Calculated properties

vacuum-separated HfO$_{2}$ (111) slab containing 5 cation planes and constructed from the non-centrosymmetric orthorhombic structure (space group Pca2_1), polar axis ∥ c, 1×2 cell (90 Å²), OH⁻ adsorption on the (+) face and H⁺ adsorption on the (−) face, 1 each per cell / one-shot HSE06 on r²SCAN+rVV10 orbitals and geometries (remark: not checked against measurements; includes the effect of the field from its faces' net charge) / surface excess energy per unit area relative to the parent crystal and gaseous H$_{2}$O at 0 K, averaged over both sides: 1.131 J m-2 / excess energy over the bulk monoclinic (P21/c) polymorph and free H$_{2}$O molecules at 0 K: 388.9 meV per cation / reaction energy ΔE per +/− charge pair deposited on the surfaces of the adsorbate-free slab, with H$_{2}$O as reactant (negative if downhill): -2.534 eV
substrate-free ZrO$_{2}$ film 2 cation layers thick, cut parallel to the (100) plane of the non-polar Pbcn crystal, indexed with a = 5.0 Å, b = 5.6 Å, c = 5.2 Å, no adsorbates / r²SCAN on r²SCAN+rVV10 geometries (remark: not checked against measurements; the Pbcn crystal isn't quite a minimum; the film left that phase as it relaxed, and what it became depends on the search) / slab energy in excess of the bulk crystal divided by the total area of both surfaces: 1.237 J m-2 / energy with respect to the bulk monoclinic (P21/c) phase: 1249.0 meV per cation / abs(E$_{vac}$(top face) − E$_{vac}$(bottom face)): 0.00 eV
t-Hf$_{0.5}$Zr$_{0.5}$O$_{2}$ (001) slab in vacuum (P42/nmc, 2 cation layers), Miller indices referred to a 3.6 × 3.6 × 5.2 Å cell, alternating Hf and Zr planes, 2 H$_{2}$O adsorbed per 26 Å² cell on each surface / one-shot HSE06 on r²SCAN+rVV10 orbitals and geometries (remark: not checked against measurements; the film left that phase as it relaxed, and what it became depends on the search) / surface excess energy per unit area relative to the parent crystal and gaseous H$_{2}$O at 0 K, averaged over both sides: -0.070 J m-2 / excess energy over the bulk monoclinic (P21/c) polymorph and free H$_{2}$O molecules at 0 K: 69.3 meV per cation